Calculated properties

ZrSe (P63/mmc) was studied in r2SCAN, where its E_f equals -1.45 eV per atom. MnCo4In5 (No. 123) was studied in optPBE-vdW (remark: doubtful: it includes the strain energy of another functional's geometry), where its E_f equals 0.21 eV per atom. Within PBEsol, MnIrCoGe (No. 216) is found to have an E_f of -0.21 eV per atom. YSc3AlN5 (No. 44) was studied in r2SCAN, where its E_f equals -1.88 eV per atom. Within OFR2, C6H18N8O6S2 (No. 2) (remark: doubtful: it includes the strain energy of another functional's geometry) is found to have an E_f of -0.50 eV per atom. Within PBEsol, RuPd4CoSi3 (No. 38) is found to have an E_f of -0.58 eV per atom. Within r2SCAN, CeNiGe (P63/mmc) is found to have an E_f of -0.76 eV per atom. Within rSCAN, Cs2Cu2SnTe4 (C222) (remark: doubtful: it includes the strain energy of another functional's geometry) is found to have an E_f of -0.55 eV per atom. Cd3ZnTe2Se2 (No. 8) (P1 order with 50% unlike pairs) was studied in r2SCAN (remark: doubtful: it includes the strain energy of another functional's geometry), where its E_f equals -0.65 eV per atom. Zr2Sn3S6Se4 (No. 156) was studied in PET-OMat-S+D3(BJ) (machine-learned potential), where its E_f equals -0.89 eV per atom. Within PBEsol, Cu4Sb6N12O (No. 217) is found to have an E_f of 0.75 eV per atom. Within r2SCAN, WMn2InB4 (No. 47) (remark: doubtful) is found to have an E_f of -0.18 eV per atom. WSnS2Se2 (No. 164) was studied in optB86b-vdW (remark: doubtful: it includes the strain energy of another functional's geometry), where its E_f equals -0.36 eV per atom. Pd2Pt2Si (Cmmm) was studied in RPA@r²SCAN, where its E_f equals -0.42 eV per atom. Within PBEsol, FePt5 (No. 123) is found to have an E_f of -0.10 eV per atom. Ti3Co13 (No. 187) was studied in MACE-MPA-0 (machine-learned potential), where its E_f equals -0.16 eV per atom. MgHf2B6 (P6/mmm) was studied in AM05 (remark: doubtful: it includes the strain energy of another functional's geometry), where its E_f equals -0.73 eV per atom. Within HSE06, Lu2MoO6 (No. 121) is found to have an E_f of -2.97 eV per atom. Within PBEsol, Ca2LaAuSe4 (No. 65) is found to have an E_f of -1.50 eV per atom. Within r2SCAN, Au5Li (No. 189) is found to have an E_f of -0.22 eV per atom. SbInO3 (No. 62) was studied in r2SCAN, where its E_f equals -1.56 eV per atom. HfFeIr2 (No. 123) was studied in LDA, where its E_f equals -0.59 eV per atom. In3AlN3As (No. 6) was studied in PET-OMat-S+D3(BJ) (machine-learned potential), where its E_f equals -0.23 eV per atom. Within HSE06, Y3AgCd2 (No. 164) (remark: doubtful: it includes the strain energy of another functional's geometry) is found to have an E_f of -0.38 eV per atom.